DFT results

SnO₂ (P42/mnm) doped on the Sn site at an atomic ratio Ta/(Ta + Sn) = 3.12% (8.6×10²⁰ cm⁻³) (periodic array of neutral dopants, at the undoped r2SCAN lattice, no spin-orbit coupling) was studied in TASK on r2SCAN geometries (remark: the same calculation in HSE06 missed its lab check; the Fermi level is uncertain), where its Fermi level with the valence band maximum set to zero equals 3.724 eV and its energy upshift ΔE of the fundamental absorption edge equals 1.237 eV.

ZnO (hexagonal, P63mc) with 2.78% Lu occupancy on the Zn site (1.2×10²¹ cm⁻³) (periodic array of neutral dopants, at the undoped r2SCAN lattice, no spin-orbit coupling) was studied in HSE06 on r2SCAN geometries (remark: this method missed its lab check), where its Fermi level with the valence band maximum set to zero equals 3.618 eV, its energy upshift ΔE of the fundamental absorption edge equals 1.249 eV, its electron optical effective mass equals 0.439 mₑ and its intraband plasma frequency equals 1.92 eV.